## diamond cubic silicon, W in an interstitial position, charge +1, spin 1/2, about C3v symmetry, nucleus: Si with 4 Si at 2.35 to 2.36 Å, 6.09 Å from the atom with the most spin, mean of 6 alike
PBEsol on HSE06 geometries results
remark: sensitive to the k-mesh
spin density integrated over the atom's Voronoi cell: 0.005 electrons